Calculated properties

A neutral V vacancy in ScVO4 [P2/c] (48-atom cell) was studied in BLYP, where its calculated E_gap (HOMO-LUMO) equals 0.103 eV.

P substituting for S (site 1 of 3) in Cd2Hg2S3Se [Pm] (1 in 12) was studied in BEEF-vdW, where its calculated E_gap (HOMO-LUMO) equals 0.000 eV.

Phosphorus substituting for arsenic (P(As)) in As2BaGe2 [No. 105] (P doping level: 6.25%) was studied in DFT (PBEsol), where its calculated E_gap (HOMO-LUMO) equals 0.022 eV.

Mercury substituting for indium (Hg(In)) in AlGaInN3 [No. 9] (site fraction 1/6) was studied in v2-sregTM (remark: doubtful), where its calculated E_gap (HOMO-LUMO) equals 0.054 eV.

LaPSe [Pnma] was studied in DFT (PBEsol), where its calculated E_gap (HOMO-LUMO) equals 0.000 eV.

Within DD-PBE0, a neutral yttrium vacancy defect (v(Y)) (site 1 of 2) in BrH2I3Y2 [No. 156] (calculated in a cell of 32 atoms) is found to have a calculated E_gap (HOMO-LUMO) of 0.000 eV.

Germanium substituting for bismuth (Ge(Bi)) (site 1 of 2) in Ba2Bi2O7 [No. 74] (site fraction 1/8) was studied in DFT (PBEsol), where its calculated E_gap (HOMO-LUMO) equals 0.000 eV.

Within DFT (r2SCAN), a neutral zinc vacancy defect (v(Zn)) (site 4 of 5) in Hg3S6Se2Zn5 [No. 156] (calculated in a cell of 48 atoms) is found to have a calculated E_gap (HOMO-LUMO) of 0.000 eV.

A neutral tin vacancy defect (v(Sn)) (next to 1 Ge and 3 Sn) in Ge2Si2Sn3 [No. 1] (calculated in a cell of 28 atoms) was studied in optPBE-vdW, where its calculated E_gap (HOMO-LUMO) equals 0.000 eV.

S substituting for O (site 5 of 5) in H2CuSeO5 [P-1] (1 in 20) was studied in DD-r2SCANH, where its calculated E_gap (HOMO-LUMO) equals 4.192 eV, its net spin magnetic moment per cell equals 4 μ_B and its largest local spin magnetic moment μ_spin equals 0.829 μ_B.

Ac4Mg2NNi2O11 [No. 6] (closely spaced dopants) was studied in CAM-B3LYP, where its calculated E_gap (HOMO-LUMO) equals 4.569 eV, its net spin magnetic moment per cell equals 2 μ_B and its largest local spin magnetic moment μ_spin equals 0.848 μ_B.

Within DFT (r2SCAN), manganese substituting for iron (Mn(Fe)) (next to 2 Se and 4 Te) in Fe2SeTe3 [No. 6] (site fraction 1/8) (remark: doubtful: the moment doesn't fit the electron count, so bands are partly filled on this k-mesh) is found to have a calculated E_gap (HOMO-LUMO) of 0.000 eV.

Within DFT (r2SCAN), tantalum substituting for palladium (Ta(Pd)) in pyrite-type N2Pd [No. 205] (site fraction 1/16) is found to have a calculated E_gap (HOMO-LUMO) of 0.000 eV.

Aluminum substituting for tin (Al(Sn)) in HgSn2Sr4 [No. 166] (site fraction 1/8) was studied in DFT (PBEsol), where its calculated E_gap (HOMO-LUMO) equals 0.000 eV.

Within HSEsol, TlSe-type GaInTe2 [No. 140] is found to have a calculated E_gap (HOMO-LUMO) of 0.000 eV.

CoHfP [No. 62] was studied in DFT (r2SCAN), where its calculated E_gap (HOMO-LUMO) equals 0.000 eV.

Within hybrid DFT (HSE06), yttrium substituting for barium (Y(Ba)) in AuBaSb [No. 194] (site fraction 1/8) is found to have a calculated E_gap (HOMO-LUMO) of 0.000 eV.

Within DD-r2SCANH, O substituting for F (site 1 of 3) in Cs3YF6 [P-1] (1 in 18) is found to have a calculated E_gap (HOMO-LUMO) of 7.780 eV, a net spin magnetic moment per cell of 1 μ_B and a largest local spin magnetic moment μ_spin of 0.910 μ_B.

A neutral P interstitial in In6PAs3Sb2 [P-4m2] (24-atom cell) was studied in hybrid DFT (HSE06), where its calculated E_gap (HOMO-LUMO) equals 0.000 eV.

Within DFT (PBEsol), MgPb2SnTe4 [No. 10] is found to have a calculated E_gap (HOMO-LUMO) of 0.025 eV.

Within r2SCAN+rVV10, a neutral sulfur vacancy defect (v(S)) in Pt2SSe5Sn [No. 156] (calculated in a cell of 36 atoms) is found to have a calculated E_gap (HOMO-LUMO) of 0.050 eV.

Within hybrid DFT (HSE06), Cd2Hg4STe5 [P3m1] is found to have a calculated E_gap (HOMO-LUMO) of 0.091 eV.

Silicon substituting for antimony (Si(Sb)) (site 7 of 8) in AlIn3Sb4 [No. 8] (site fraction 1/16) was studied in hybrid DFT (HSE06), where its calculated E_gap (HOMO-LUMO) equals 0.000 eV.

Within DFT (PBEsol), phosphorus substituting for oxygen (P(O)) (site 4 of 4) in InLa3O6 [No. 36] (site fraction 1/24) is found to have a calculated E_gap (HOMO-LUMO) of 0.527 eV.